Simulation summary

Compound	Space group	System	Theory	Bulk modulus B [GPa]	experimental value
magnesium silver phosphide MgAgP	P-62m, No. 189	-	DFT (PBE)	79	-
yttrium lutetium oxide YLuO3	P3m1, No. 156	-	AM05	154	-
C7Si5	C2	-	DFT (PBEsol)	222	-
magnesium sodium tin selenide MgNa2SnSe4	C2/m, No. 12	-	PET-OMAD-S (machine-learned potential)	38	-
GaInSeTe	P-6m2, No. 187	-	PET-OMat-S+D3(BJ) (machine-learned potential)	28	-
Zn4ZrP2As2	P4/mmm	-	DFT (PBEsol)	85	-
CuAu-ordered Ga2AsSb	P-4m2	on the lattice of Al2AsSb	PET-OMAD-S+D3(BJ) (machine-learned potential)	55	-
body-centered cubic molybdenum	-	-	DFT (PBEsol)	286	bulk modulus = 261.2 GPa